Simulation summary

r2SCAN gives VCoB2 (I-4m2) an average volume per atom of 8.3 Å³ per atom.
PBE gives ZrAgZnC2 (I-4m2) an average volume per atom of 19.1 Å³ per atom.